Calculated properties

Compound; Space group; Case; Theory; Electron affinity (EA) [eV]
Ga2AlBAs4; P3m1; (11-20) facet, film thickness 3.8 Å; PBE+D3(BJ); 3.89